Calculated properties

[B3LYP-D4/C-PCM with no outer waters] [Ti(C2H3O3)(OH)3(H2O)]⁰(aq), distorted octahedral, singlet, ligand bound by 1 alcohol OH and 1 carboxyl O, protonated at coordinated alcohol O; ligand, in any protonation state: glycolate: titanium–carboxyl oxygen bond length = 2.016 angstrom, bond length from Ti to the ligand's alcohol OH = 2.213 Å, smallest Ti–O bond length to a hydroxido ligand = 1.832 angstrom, length of the longest titanium–hydroxide bond = 1.838 angstrom, distance between titanium and the coordinated water oxygen = 2.292 angstrom
[B3LYP-D4/C-PCM with no outer waters] aqueous [TiO(C3H2O4)(H2O)3], distorted octahedral, singlet, ligand bound by 2 carboxyl O; ligand, in any protonation state: malonate: titanium–carboxyl oxygen bond length = 1.963 angstrom, Ti–O(oxido) bond length = 1.635 angstrom, shortest Ti–O_w bond distance = 2.127 angstrom, longest Ti–water bond distance = 2.538 angstrom
[B3LYP-D4/C-PCM with no outer waters] [Ti(C8H5O4)(OH)3(H2O)2]⁰(aq), distorted octahedral, singlet, ligand bound by 1 carboxyl O, protonated at carboxyl O; ligand, in any protonation state: phthalate: titanium–carboxyl oxygen bond length = 2.061 angstrom, smallest Ti–O bond length to a hydroxido ligand = 1.809 angstrom, length of the longest titanium–hydroxide bond = 1.845 angstrom, shortest Ti–O_w bond distance = 2.239 angstrom, longest Ti–water bond distance = 2.247 angstrom
[B3LYP-D4/C-PCM with no outer waters] [Ti(C2H4NO2)(OH)3(H2O)]⁰(aq), distorted octahedral, singlet, ligand bound by 1 amine N and 1 carboxyl O; ligand, in any protonation state: glycinate: titanium–carboxyl oxygen bond length = 2.026 angstrom, bond length d(Ti–N) to the amine donor = 2.247 angstrom, smallest Ti–O bond length to a hydroxido ligand = 1.835 angstrom, length of the longest titanium–hydroxide bond = 1.852 angstrom, distance between titanium and the coordinated water oxygen = 2.289 angstrom
[B3LYP-D4/C-PCM with no outer waters] aqueous [Ti(C6H8N3O2)(OH)3], distorted octahedral, singlet, ligand bound by 1 amine N, 1 carboxyl O and 1 ring N, protonated at ring N; ligand, in any protonation state: L-histidinate: titanium–carboxyl oxygen bond length = 2.066 angstrom, bond length d(Ti–N) to the amine donor = 2.228 angstrom, bond distance between the titanium centre and the N donor in the ligand ring = 2.263 angstrom, smallest Ti–O bond length to a hydroxido ligand = 1.837 angstrom, length of the longest titanium–hydroxide bond = 1.860 angstrom
[B3LYP-D4/C-PCM with no outer waters] [Ti(C3H6NO2)(OH)3(H2O)]⁰(aq), distorted octahedral, singlet, ligand bound by 1 amine N and 1 carboxyl O; ligand, in any protonation state: β-alaninate: titanium–carboxyl oxygen bond length = 2.002 angstrom, bond length d(Ti–N) to the amine donor = 2.252 angstrom, smallest Ti–O bond length to a hydroxido ligand = 1.839 angstrom, length of the longest titanium–hydroxide bond = 1.857 angstrom, distance between titanium and the coordinated water oxygen = 2.282 angstrom
[B3LYP-D4/C-PCM with no outer waters] [TiO(C2H2O4)(H2O)4]²⁺ dissolved in water, distorted octahedral, singlet, ligand bound by 1 carboxyl O, protonated at carboxyl O ×2; ligand, in any protonation state: oxalate: titanium–carboxyl oxygen bond length = 2.446 angstrom, Ti–O(oxido) bond length = 1.608 angstrom, shortest Ti–O_w bond distance = 2.039 angstrom, longest Ti–water bond distance = 2.089 angstrom